* the reaction Ru(C6H6)(chd)* → Ru(C6H6)* + chd* on Ru(10-15) precovered with 1.2 chd per nm², 1.69 nm² cell, chd: 1,3-cyclohexadiene: harmonic transition-state theory on optB88-vdW//rev-vdW-DF2 (remark: the same calculation in rev-vdW-DF2 missed its lab check on clean surfaces' barriers; DFT didn't follow the whole path; may be too fast, as any rise to the separated fragments isn't counted) log10 of the reactive uptake coefficient at 300 °C, excluding site blocking by the layer 0.0
* reaction MoH2(EtCp)2* → MoH2(EtCp)* + (EtCp)* on Mo(110) precovered with 1.7 (EtCp) per nm², 1.75 nm² cell: harmonic transition-state theory on RPBE//rev-vdW-DF2 (remark: only an estimate, as no saddle converged; may be too fast, as any rise to the separated fragments isn't counted) log10 of the reactive uptake coefficient at 300 °C, excluding site blocking by the layer -9.2